First-principles data

According to r²SCAN, PbCd2Hg2Se5 (space group I-4m2) has a harmonic mean of the directional hole effective masses of 0.221 m_e.

According to GGA-PBEsol, Sc$_{2}$OSeF$_{2}$ (space group R$\bar{3}$m, No. 166) has a harmonic mean of the directional hole effective masses of 0.629 m_e, an isotropic shear modulus μ (Hill approximation) of 54.49 GPa, a polycrystalline Young's modulus (Hill) of 143.4 GPa, an elastic modulus C$_{11}$ of 197.9 GPa and an elastic modulus C$_{12}$ of 123.4 GPa.

According to r²SCAN, Zr$_{3}$TiN$_{4}$O$_{2}$ (space group Cm, No. 8) (remark: doubtful) has a harmonic mean of the directional hole effective masses of 2.074 m_e.

At the r2SCAN+D3(BJ)-ATM level, Zn$_{2}$Ge$_{3}$O$_{8}$ (space group C2/m, No. 12) (remark: doubtful) shows a harmonic mean of the directional hole effective masses of 1.598 m_e.

According to r²SCAN, NaLi2GaI4 (space group I4/mmm) has a harmonic mean of the directional hole effective masses of 0.284 m_e and a max. Γ phonon freq. (computed cell) of 155.0 cm^-1.

At the GGA-PBEsol level, Li2CdSiSe4 (space group I-4) shows a harmonic mean of the directional hole effective masses of 0.944 m_e, an isotropic shear modulus μ (Hill approximation) of 13.84 GPa, a polycrystalline Young's modulus (Hill) of 36.79 GPa, an elastic modulus C$_{11}$ of 48.64 GPa and an elastic modulus C$_{12}$ of 25.49 GPa.

At the r²SCAN level, Tl$_{3}$VSe$_{3}$S (space group R3m, No. 160) (remark: doubtful) shows a harmonic mean of the directional hole effective masses of 0.843 m_e.

At the GGA-PBEsol level, LiGaSbH (space group P3m1, No. 156) shows a harmonic mean of the directional hole effective masses of 0.157 m_e.

According to HLE17, CuGaSnTe$_{4}$ (space group I$\bar{4}$, No. 82) has a harmonic mean of the directional hole effective masses of 0.312 m_e.

At the LDA level, Cs3Sc2AlSb3H3 (space group R3) (remark: doubtful) shows a harmonic mean of the directional hole effective masses of 3.093 m_e.

According to r²SCAN, ZrSnPtSe$_{6}$ (space group Cm, No. 8) has a harmonic mean of the directional hole effective masses of 0.504 m_e.

At the LDA level, MgHgZnSe$_{3}$ (space group Pmm2, No. 25) shows a harmonic mean of the directional hole effective masses of 0.155 m_e.

According to GGA-PBEsol, BaSrCdP2 (space group Cmc21) has a harmonic mean of the directional hole effective masses of 0.333 m_e, an isotropic shear modulus μ (Hill approximation) of 28.73 GPa, a polycrystalline Young's modulus (Hill) of 71.43 GPa, a Poisson's ratio (Voigt–Reuss–Hill average) of 0.243 and a longitudinal sound velocity v$_{l}$ (polycrystalline) of 4.191 km/s.

At the GGA-PBEsol level, Rb$_{2}$NbMnF$_{6}$ (space group Fm$\bar{3}$m, No. 225) (remark: doubtful) shows a harmonic mean of the directional hole effective masses of 7.203 m_e.

At the vdW-DF2 level, BaTa$_{2}$O$_{6}$ (barium metatantalate) (space group C2/m, No. 12) (remark: doubtful) shows a harmonic mean of the directional hole effective masses of 1.500 m_e.

At the HISS level, LuSbO4 (space group I41/a) (remark: doubtful) shows a harmonic mean of the directional hole effective masses of 1.308 m_e.

At the r2SCAN+D4 level, MgCd$_{3}$S$_{3}$Te (space group Pmn2$_{1}$, No. 31) (remark: doubtful) shows a harmonic mean of the directional hole effective masses of 0.530 m_e.

At the LDA level, Al2C3N6 (space group R-3c) shows a harmonic mean of the directional hole effective masses of 1.373 m_e.

According to BEEF-vdW, Cd$_{3}$Zn$_{2}$S$_{4}$Se (space group R3m, No. 160) has a harmonic mean of the directional hole effective masses of 0.379 m_e.

According to GGA-PBEsol, PbZn$_{4}$Te$_{5}$ (space group Imm2, No. 44) has a harmonic mean of the directional hole effective masses of 0.461 m_e.

According to LDA, LiHfRhSn (space group F$\bar{4}$3m, No. 216) (remark: doubtful) has a harmonic mean of the directional hole effective masses of 0.639 m_e.

At the WC level, MgHfIrAl (space group F$\bar{4}$3m, No. 216) shows a harmonic mean of the directional hole effective masses of 0.624 m_e.

According to GGA-PBEsol, CsLiSe (space group P$\bar{6}$m2, No. 187) (remark: doubtful) has a harmonic mean of the directional hole effective masses of 1.149 m_e.

At the MGGAC level, Ge$_{5}$SSe$_{2}$Te$_{2}$ (space group Cm, No. 8) shows a harmonic mean of the directional hole effective masses of 0.476 m_e.

According to vdW-DF2, BiGaO$_{2}$S (space group P4mm, No. 99) has a harmonic mean of the directional hole effective masses of 0.813 m_e, an isotropic shear modulus μ (Hill approximation) of 35.10 GPa, a polycrystalline Young's modulus (Hill) of 92.02 GPa, an elastic modulus C$_{11}$ of 136.8 GPa and an elastic modulus C$_{12}$ of 88.99 GPa.

At the r²SCAN level, BeHgMg$_{2}$Se$_{4}$ (space group R3m, No. 160) shows a harmonic mean of the directional hole effective masses of 0.377 m_e.

At the r²SCAN level, SnPb4SeTe4 (space group C2/m) (remark: doubtful) shows a harmonic mean of the directional hole effective masses of 0.121 m_e.

According to r2SCAN+D3(BJ)-ATM, Li$_{2}$ScGaS$_{4}$ (space group I$\bar{4}$, No. 82) (remark: doubtful) has a harmonic mean of the directional hole effective masses of 1.788 m_e.

At the LDA level, Li$_{2}$ThGeSe$_{2}$S$_{2}$ (space group P2/m, No. 10) shows a harmonic mean of the directional hole effective masses of 0.299 m_e, an isotropic shear modulus μ (Hill approximation) of 26.55 GPa, a polycrystalline Young's modulus (Hill) of 67.52 GPa, a max. Γ phonon freq. (computed cell) of 319.9 cm^-1, a Poisson's ratio (Voigt–Reuss–Hill average) of 0.272 and a longitudinal sound velocity v$_{l}$ (polycrystalline) of 3.978 km/s.

At the GGA-PBEsol level, Mg3O2Se (space group Cc) shows a harmonic mean of the directional hole effective masses of 1.958 m_e and a max. Γ phonon freq. (computed cell) of 540.5 cm^-1.

At the revTPSS level, CsNa$_{2}$Sb (space group R3m, No. 160) shows a harmonic mean of the directional hole effective masses of 0.511 m_e.

According to GGA-PBEsol, MgAgGaSe$_{3}$ (space group Cm, No. 8) (remark: doubtful: the gap is so narrow that the bands may be inverted) has a harmonic mean of the directional hole effective masses of 0.764 m_e.